compound; symmetry; method; V/N [A^3/atom]
BeZn2AsP; R3m, no. 160; r²SCAN; 17.9